With GGA-PBE, we obtain for a (112̄0)-oriented AgCuAl₂ surface (space group P6̄m2) (4.3 Å slab) (remark: doubtful: it includes the strain energy of another functional's geometry) a surface energy σ of 1.09 J/m^2.
Calculations on neutral Cr_Cu in CuCrS₂ (space group R3m) (28-atom cell, chemical potentials of the pure elements) with LDA (remark: doubtful: it includes the strain energy of another functional's geometry) yield a formation energy of 0.70 eV.
With LDA (VWN), we obtain for InGaS₂ (space group R3m) an orientationally averaged effective hole mass (harmonic average) of 0.238 m₀.
Calculations on a (101̄0)-oriented PdCo₂ surface (space group P6₃/mmc) (3.6 Å slab) with GGA-PBE yield a vacuum work function of 4.47 eV.
Calculations on a nanosheet of VOCl (space group Pmmn) (2L) with PBE+D3(BJ) yield a nearest-neighbor distance averaged over all atoms of 2.081 angstrom.
With HSE03, we obtain for a (010)-oriented Nb₂WVO₈ surface (space group Cmm2) (3.4 Å slab) (remark: not the ground state; doubtful: this k-mesh is coarse for a metal) a vacuum work function of 4.66 eV.
Calculations on vanadium incorporated on the W sublattice in WMoO₆ (space group Pm) (site fraction 1/4) with rVV10 (remark: doubtful) yield a total spin magnetic moment of the cell of 0.333 Bohr magnetons and a largest atomic spin magnetic moment of 0.032 Bohr magnetons.
Calculations on neutral Sb_Bi in GeBiSbTe₄ (space group R3m) (28-atom cell, chemical potentials of the pure elements) with MACE-MPA-0 (machine-learned potential) (remark: doubtful: it includes the strain energy of another functional's geometry) yield a formation energy of 0.25 eV.
With LDA, we obtain for a nanosheet of Pt₂SSe₃ (space group Cm) (1 ML) (remark: doubtful) an E_vac − E_CBM of 4.81 eV.
With vdW-DF-C09, we obtain for the (010) surface of HfTiSi4 (space group Amm2) (5.4 Å film) (remark: doubtful: it includes the strain energy of another functional's geometry) a surface energy σ of 2.47 J/m^2.
With HSEsol, we obtain for a (100)-oriented film of TiO₂ (ca. 12 Å thick) an E_vac − E_CBM of 3.91 eV.
With MACE-MPA-0 (machine-learned potential), we obtain for the (0001) surface of ScHf3 (space group P63/mmc) (10.1 Å film) a surface energy σ of 1.52 J/m^2.
With r²SCAN, we obtain for Ti2Mo2CN (space group I-4m2) a formation energy from the elements of -0.66 eV atom⁻¹.
Calculations on a (001)-oriented film of FeSb₂ (ca. 8 Å thick, outermost iron exchanged for nickel) with AM05 yield a density of states N(E) averaged over approximately E_F ± 0.2 eV of 0.922 states/eV per atom, a spin polarisation near the Fermi level of -36.70 % and a largest atomic spin magnetic moment of 1.653 Bohr magnetons.
Calculations on a sheet of Hf2SSeTe2 (space group Cm) (4 layers) with PBE+D3(BJ) yield a vacuum work function of 4.85 eV.
With MACE-MPA-0 (machine-learned potential), we obtain for a (100)-oriented Mg₃F₂Br₄ surface (space group I4/mmm) (3.9 Å slab) a surface energy σ of 0.25 J/m^2.